First-principles data

We ran HSE06 on aluminum- and titanium-doped Pca2_1 HfO2 with the two dopants on 6.25% and 3.12% of the cation sites respectively and 1.56% of the O sites vacant for charge compensation (no applied stress, one SQS realization with cell contents Hf29Al2TiO63) (remark: not checked against measurements; uncertain, as one strain is very soft) and found that its bulk modulus (Voigt–Reuss–Hill average) is 183 GPa and its VRH shear modulus is 84 GPa.